Calculated properties

Ga4NSbPAs in I-4 | GGA-PBEsol | polycrystalline longitudinal sound velocity: 5.164 km s⁻¹ | polycrystalline transverse sound velocity: 2.917 km s⁻¹ | Debye temperature (elastic): 357.2 K
Ti₆Al₃C₂N in Cm, no. 8 | GGA-PBEsol | polycrystalline longitudinal sound velocity: 8.527 km s⁻¹ | polycrystalline transverse sound velocity: 5.291 km s⁻¹ | Debye temperature (elastic): 731.8 K
V₆Pd₂CuAu in Amm2, no. 38 | GGA-PBEsol (remark: doubtful: it relaxed to a cell whose proportions differ from the given one's by over 8%) | polycrystalline longitudinal sound velocity: 5.321 km s⁻¹ | polycrystalline transverse sound velocity: 2.383 km s⁻¹ | Debye temperature (elastic): 335.7 K
Cd₂SiGeP₄ in I4̄, no. 82 | r²SCAN | polycrystalline longitudinal sound velocity: 5.590 km s⁻¹ | polycrystalline transverse sound velocity: 3.100 km s⁻¹ | Debye temperature (elastic): 367.8 K